First-principles data

| crystal | symmetry | functional | remark | result |
|---|---|---|---|---|
| CaSnO2S | P4mm | MACE-MPA-0 (machine-learned potential) | without LO-TO splitting | highest phonon wavenumber at q = 0 (without LO–TO splitting) 517 1/cm |
| Nb5Ta | C2/m | SOGGA | - | density of states within about 0.2 eV of the Fermi energy 1.423 states/eV per atom |
| CaSn3Se4 | Pm-3m | DFT (PBEsol) | - | bulk modulus B_0 56 GPa |
| Mg3SnSe4 | Cmmm | DFT (r2SCAN) | without LO-TO splitting | highest phonon wavenumber at q = 0 (without LO–TO splitting) 279 1/cm |
| Si3Ge2C | Imm2 | DFT (r2SCAN) | - | density of states within about 0.4 eV of the Fermi energy 0.068 states/eV per atom; highest Gamma-point phonon wavenumber of the calculated cell 748.2 1/cm; ΔE_mix vs. Imm2 Si5C and Imm2 Ge5C -46.84 meV per atom |
| Co4Zn | I4/m | PET-OMat-S (machine-learned potential) | - | C44 109.7 GPa; ν (Hill average) 0.327; polycrystalline longitudinal elastic wave velocity v_l 5.449 km/s; shear sound speed (polycrystalline) 2.765 km/s; elastic-constant Debye temperature T_D 410.6 K |
| Li2SrSiO4 | I-42m | HISS | - | calculated E_gap 8.04 eV |
| ScInSe2 | P63/mmc | hybrid DFT (HSE06) | - | formation energy from the elements -1.35 eV per atom |